First-principles data

| compound | case | functional | remark | result |
|---|---|---|---|---|
| Ta_i in amorphous Ta50Si20N30 | largest interstitial voids as initial sites, relaxed, arithmetic mean over sites | r2SCAN | a learned potential made the glass | electrons lost by Ta at the lowest-barrier hop's transition state (Bader analysis) 0.93 e; QTAIM atomic volume of Ta at the saddle point of the hop with the smallest migration barrier 15.1 Å3; on-site magnetic moment of tantalum at the saddle point of the lowest-activation-energy hop 0.0 μB; distance between Ta and the closest neighboring atom at the saddle point of the lowest-barrier jump 2.16 Å |
| otherwise hydrogen-terminated Si(110) surface | reaction PH2C(CH3)3(g) → PHC(CH3)3* + H* (dissociative adsorption) at two bonded surface atoms (bare Si and bare Si), surface cell area 1.25 nm² | r2SCAN+rVV10 | - | R(P-Si) in the transition-state geometry, new bond 2.29 Å; R(H-Si) in the transition-state geometry, new bond 1.94 Å; TS bond length of the P–H bond that is cleaved 1.62 Å; lower limit of the transition-state imaginary frequency 807 1/cm |
| w-GaN:Sc with Sc at 25% of cation sites | 0 GPa, Ga36Sc12N48 quasirandom supercell, single configuration | PBEsol | not checked against measurements | static dielectric constant perpendicular to c at fixed strain 10.98; static relative permittivity ε_r along c at constant strain 13.21 |
| amorphous Si3N4 with 4.3 NH2 and 4.3 NH per nm² | reaction Mo(CO)6 → Mo(CO)5* + CO at a full inhibitor layer of trichloro(propyl)silane (bound by Si(nPr)Cl3 + H* → SiC3H7Cl2* + HCl; 2.6 per nm²), 1.16 nm² cell | r2SCAN+rVV10 | one patch of a glass that a learned potential made; the slab has a lower form | Bader partial charge on the reacting N atom in the transition-state structure -1.54 e; Bader partial charge on the reacting Mo atom in the transition-state structure 1.44 e; Bader partial charge on the reacting C atom in the transition-state structure 1.12 e |
| neutral complex [ZrF(OH)3(H2O)2] in water | singlet state, distorted octahedral geometry | ωB97M-V/SMD//B3LYP-D4 with no outer waters | - | Zr partial atomic charge (IAO) 1.74 e; IAO atomic charge of the fluorine ligand -0.59 e; average intrinsic atomic orbital (IAO) charge per coordinated water molecule 0.16 e; mean q_IAO per OH ligand -0.49 e; maximum hydrogen IAO charge 0.436 e |
| reaction [Cu(C2H4NO2)(H2O)4]⁺ + C2H4NO2⁻ ⇌ [Cu(C2H4NO2)2(H2O)] + 3 H2O in aqueous solution | ligand, in any protonation state: glycinate | PBE0-D3(BJ)/SMD//B3LYP-D4 with no outer waters | the same calculation in ωB97M-V/SMD missed its lab check; the method's mean absolute error on like measurements is 8.8 log units | log stability constant (log₁₀ K) at 25 °C 17.3 |
| w-Al0.67Sc0.33N:La with La at 8.33% of cation sites | single-domain (0001) epitaxial film, -3% biaxial strain, alloy modeled by one Al28Sc16La4N48 SQS | PBEsol | not checked against measurements | piezoelectric constant e33 1.84 C/m2; piezoelectric constant e31 -0.69 C/m2; piezoelectric constant e15 -0.72 C/m2; effective thin-film piezoelectric coefficient e31,f -1.60 C/m2 |
| gas-phase dissociative electron attachment e⁻ + Me2S2 → SMe⁻ + SMe | parent molecule: dimethyl disulfide | CCSD(T)//ωB97X-D3(BJ) | not checked against measurements | minimum energy thermochemically required for the reaction at 0 K 0.89 eV |
| bare Cu(111) | MoO2Cl2 adsorbed on a full inhibitor layer of 3-hexyne (bound by hexyne → C6H9* + ½ H2; 2.7 per nm²), less one molecule per cell,, 1.48 nm² cell, gas at 10 Pa | transition-state theory on optB88-vdW//r2SCAN+rVV10 | not checked against measurements; with estimated vibrations | log10 of the fractional coverage of physisorbed or chemisorbed intact molecules in equilibrium with the gas at 400 °C, not counting reactions -3.8 |
| Mg and Si co-doped wurtzite AlN (16.7% and 16.7% of cation sites, respectively) | 0 GPa, Al32Mg8Si8N48 quasirandom supercell, single configuration | r2SCAN | the same calculation in r2SCAN+rVV10 missed its lab check | k_t² 6.3 % |
| Mo/Zr(0001) (single adatom) | - | transition-state theory on RPBE with PBEsol's prefactor | the same calculation in r2SCAN+rVV10 missed its lab check on barriers; the program warned about an electronic state; functionals disagree on its spin; the slab's magnetism may be an artefact | surface-diffusion hop rate per path, lowest-barrier direction, 25 °C 3.9e+06 s⁻¹; surface-diffusion hop rate per path, lowest-barrier direction, 100 °C 5.6e+07 s⁻¹; surface-diffusion hop rate per path, lowest-barrier direction, 250 °C 1.2e+09 s⁻¹; surface-diffusion hop rate per path, lowest-barrier direction, 400 °C 6.2e+09 s⁻¹ |
| non-crystalline In-Zn oxide of metal composition In:Zn = 1:2 | O atom (bonded to 1 In and 3 Zn; 3.14 Å from the defect) at an O vacancy holding one H (charge +1; as H on metal; the missing O was bonded to 2 In and 2 Zn; nearest metals Zn at 2.0 Å, Zn at 2.1 Å, In at 2.1 Å, In at 2.4 Å and Zn at 3.4 Å) | HSE06 on r2SCAN geometries | such values missed their lab check; a learned potential made the glass; the sign means little, as η is near 1 | ¹⁷O QCC (C_Q) -1.54 MHz |